Calculated properties

Within ωB97X-D3(BJ), the pre-reaction complex of the gas-phase ligand exchange TiH3Cl + BH3 → TiH4 + BH2Cl (total electron spin 0) is found to have a Ti–Cl distance (bond broken in the reaction) of 2.18 Å, a Mayer bond order of the reaction's scissile Ti–Cl bond of 1.12, a B–H distance (bond broken in the reaction) of 1.27 Å, a Mayer bond order of the reaction's scissile B–H bond of 0.67, a Ti–H separation for the bond created by the reaction of 1.92 Å and a Mayer bond order for the titanium–hydrogen bond established in the course of the reaction of 0.30.